Simulation summary

RPBE-D3//r2SCAN+rVV10 gives SiCl4 adsorbed on H-terminated diamond(111) (one H per surface C) (coverage 1.14 per nm², intact) (remark: not checked against measurements) an adsorption energy (negative if bound) of -0.32 eV.
LC-ωPBE-D3(BJ)/SMD//B3LYP-D4 gives aqueous-phase scission of the gallium–phosphorus bond in Ga(OH)2(H2O)-PH2 (a molecular model for GaP) by HF (4 further explicit waters, etchant at 1 mol/L, a path on which the metal first binds the new group) (remark: this method missed its lab check; in ωB97M-V/SMD it lies below a neighboring minimum, so is no barrier from that side; includes the metal's uptake of water; the metal may hold too few waters) a Gibbs energy of the third transition state relative to the separated reactants (Ga-P breaks, 25 °C) of -20.2 kJ/mol.
r²SCAN gives an O vacancy occupied by a single H atom in amorphous In-Ga-Zn-O (In:Ga:Zn = 2:1:1) (mean over sites) (remark: a learned potential made the glass; not checked against measurements) a lowest single-hop barrier (charge +1, from H on metal to a hydroxyl) of 1.18 eV and a lowest single-hop barrier (charge +1, H moves among the metals) of 1.69 eV.
r2SCAN+rVV10 on rescaled rev-vdW-DF2 geometries gives the Cu(110) slab with a single N-for-Cu substitution at 3.7 Å depth (N relaxes off the site) (remark: the same calculation in rev-vdW-DF2 missed its lab check on pure metals) a substitution energy (N taken from gaseous NH3 minus 3/2 H2, Cu returned to solid Cu) of 3.72 eV.